Within MACE-MPA-0+D3(BJ) (machine-learned potential), HfK2O6Zr in Cm is found to have an E_f of -2.73 eV per atom. Within mBEEF, MoTa7 in Im-3m is found to have a near-Fermi-level density of states (DOS, window half-width ≈ 0.4 eV) of 1.230 states/eV per atom. Within HSE, AgS2Y in P2/m is found to have a minimum distance between any two atoms of 2.490 Å. Within rev-vdW-DF2, the (001) face of Al3Cr2 in P4132 (11.3 Å thick layer) (remark: doubtful) is found to have a computed E_g of 0.00 eV. A neutral vacant nickel site (site 2 of 3) in Ni7Ta in P-6m2 (24 atoms per supercell) was studied in r²SCAN, where its near-Fermi-level density of states (DOS, window half-width ≈ 0.4 eV) equals 1.323 states/eV per atom. Within r²SCAN, BiIn2Ni8 in P4/mmm is found to have a lattice constant a of 3.691 Å and a unit-cell parameter c of 11.10 Å. Within GGA-PBEsol, neutral nitrogen at an interstitial site in Sb2Ti6V in P-62m (27 atoms per supercell) is found to have a near-Fermi-level density of states (DOS, window half-width ≈ 0.4 eV) of 0.976 states/eV per atom. Within DD-RSH-CAM, a neutral vacant hydrogen site (1-fold site) in H5MnRb3 in I4/mcm (36 atoms per supercell) (remark: not the ground state) is found to have a max. atomic spin moment m_s of 4.603 μB. Within r²SCAN, Sn4Sb3Te in Cmmm is found to have a near-Fermi-level density of states (DOS, window half-width ≈ 0.4 eV) of 0.450 states/eV per atom. Ca2O10Ru3 in C2/m was studied in GAM (remark: doubtful: it includes the strain energy of another functional's geometry), where its E_f equals -1.08 eV per atom. Neutral arsenic on the indium site (site 2 of 4) in Al2As7GaIn4 in R3m (42-site supercell, all Δμ = 0 relative to the elemental phases) was studied in r²SCAN, where its ΔE_f equals 2.01 eV. Neutral gallium on the phosphorus site (site 7 of 7) in Al2Ga6P7Sb in P1 (32 atoms per supercell) was studied in r²SCAN, where its mean outward displacement of first-shell atoms from the defect site equals 0.061 Å and its maximum change in position of a host atom equals 0.150 Å. Within TM, the (100) face of NiPt2Zn in I4/mmm (9.7 Å thick layer) is found to have a total magnetic moment per atom of 0.27 Bohr magnetons per atom. WRhNi2 in P4/mmm was studied in r²SCAN, where its near-Fermi-level density of states (DOS, window half-width ≈ 0.4 eV) equals 1.020 states/eV per atom. Within sX-LDA, Zr substituting for Sn in Cu2ZnSnS4 in I-42m (1 in 4) is found to have a computed largest energy gap near the Fermi level of 1.594 eV and a computed HOMO-LUMO gap of 1.594 eV. The (110) face of AlMnRh2 in Fm-3m (8.4 Å thick layer) was studied in HSE, where its vacuum work function equals 4.56 eV.